Calculated properties

gaseous Ru(acac)2(cod), name: bis(acetylacetonato)(1,5-cyclooctadiene)ruthenium
functional: ωB97M-V//ωB97X-D3(BJ)
cation relaxation energy (E_relaxed − E_neutral geometry): -0.44 eV

gaseous YH(tBu)2, name: bis(tert-butyl)hydridoyttrium
functional: ωB97M-V//ωB97X-D3(BJ)
ΔE_relax (cation, neutral geometry → rearranged cation geometry): -0.84 eV